Simulation summary

With r2SCAN+rVV10, we obtain for the copper zinc oxide Cu3ZnO4 in P42/mmc an energy of formation of -0.98 eV/atom.